{"formula": "V₃Mo₂Rh", "sg": "P4/mmm", "case": "(110)-oriented surface, 4.3-Å-thick slab", "xc": "SG4", "density of states within about 0.2 eV of the Fermi level [states/eV per atom]": 1.388}
{"formula": "rock-salt CrN", "sg": "Fm-3m", "case": "(001) surface, 18.2 Å film", "xc": "DFT-LDA", "remark": "not the ground state", "density of states within about 0.2 eV of the Fermi level [states/eV per atom]": 1.280, "spin polarisation near the Fermi level [%]": 63.65, "largest spin moment on one atom [μB]": 2.289}
{"formula": "Mn₂Ga₂Si", "sg": "P-3m1", "xc": "HSEsol", "density of states within about 0.2 eV of the Fermi level [states/eV per atom]": 0.519, "spin polarisation near the Fermi level [%]": -62.60, "largest spin moment on one atom [μB]": 3.100}
{"formula": "AuAg₃In₈", "sg": "Pm-3m", "case": "(111)-oriented surface, 3.8-Å-thick slab", "xc": "r2SCAN meta-GGA", "remark": "doubtful", "density of states within about 0.2 eV of the Fermi level [states/eV per atom]": 0.544}
{"formula": "Ca2LaY", "sg": "P4mm", "case": "(110) surface, 7.9 Å film", "xc": "r2SCAN meta-GGA", "density of states within about 0.2 eV of the Fermi level [states/eV per atom]": 1.264}
{"formula": "Nb₄AlC₂As", "sg": "P-6m2", "xc": "AM05", "density of states within about 0.2 eV of the Fermi level [states/eV per atom]": 0.373}
{"formula": "RuCo₅Al₆", "sg": "Cmmm", "case": "(010)-oriented surface, 12.1-Å-thick slab", "xc": "r2SCAN meta-GGA", "density of states within about 0.2 eV of the Fermi level [states/eV per atom]": 0.475}
{"formula": "Ag₂RhBr₆", "sg": "P-31m", "xc": "r2SCAN+rVV10", "density of states within about 0.2 eV of the Fermi level [states/eV per atom]": 0.940}
{"formula": "Ag2CuZn3", "sg": "Cmmm", "case": "(010) surface, 12.6 Å film", "xc": "r2SCAN meta-GGA", "density of states within about 0.2 eV of the Fermi level [states/eV per atom]": 0.260}
{"formula": "Rb₄Hg₂O", "sg": "C2/m", "xc": "HSE06 hybrid DFT", "density of states within about 0.2 eV of the Fermi level [states/eV per atom]": 0.295}
{"formula": "ordered HfTa₀.₅Nb₀.₅O₄", "sg": "Cmm2", "case": "(100)-oriented surface, 10.2-Å-thick slab", "xc": "HSE06 hybrid DFT", "remark": "doubtful: a label or description may not fit the structure that was computed", "density of states within about 0.2 eV of the Fermi level [states/eV per atom]": 0.183}
{"formula": "TiPdSi", "sg": "P-62m", "case": "(10-10)-oriented surface, 14.7-Å-thick slab", "xc": "r2SCAN meta-GGA", "density of states within about 0.2 eV of the Fermi level [states/eV per atom]": 0.715}
{"formula": "CoNi2", "sg": "Immm", "case": "(001) surface, 11.0 Å film", "xc": "HSE06 hybrid DFT", "remark": "doubtful: the cells may be in different spin or electronic states, so their differences needn't come from the stated change", "density of states within about 0.2 eV of the Fermi level [states/eV per atom]": 0.289, "spin polarisation near the Fermi level [%]": -27.69, "largest spin moment on one atom [μB]": 2.152}
{"formula": "VSn₂", "sg": "P6₂22", "xc": "r2SCAN meta-GGA", "density of states within about 0.2 eV of the Fermi level [states/eV per atom]": 0.240, "spin polarisation near the Fermi level [%]": -88.64, "largest spin moment on one atom [μB]": 1.248}
{"formula": "BaScSi", "sg": "P4/nmm", "xc": "r2SCAN-L", "density of states within about 0.2 eV of the Fermi level [states/eV per atom]": 1.020}
{"formula": "LaTiSb₂", "sg": "P4/nmm", "case": "(100)-oriented surface, 12.7-Å-thick slab", "xc": "r2SCAN meta-GGA", "density of states within about 0.2 eV of the Fermi level [states/eV per atom]": 0.923}